First-principles data

At the r2SCAN on r2SCAN+rVV10 geometries level, reacted CH3F (split into CH3 (on Ta) and F (on Ta)) on uncovered, distorted (100) face of TaN in its cubic phase (coverage 0.65 per nm²) (remark: the thin slab distorts; the surface is metastable, as it has a lower form; other products may be lower) shows a WF after adsorption of 3.71 eV.
According to r2SCAN on r2SCAN+rVV10 geometries, adsorbed atomic S on pristine (001) facet of C54-type TiSi₂ (coverage 0.64 per nm²) (remark: the thin slab distorts; the surface is metastable, as it has a lower form) has a WF after adsorption of 3.79 eV.